According to r²SCAN, P4SeTe5 in No. 12 has a mean bond length between the P site and its 6 nearest neighbours of 2.821 Å. According to HSE, YMgPt2Sb2 in No. 115 (remark: doubtful: it includes the strain energy of another functional's geometry) has an energy of mixing ΔE_mix (reference states: MgPtSb and YPtSb, both in space group F-43m) of 43.03 meV/atom.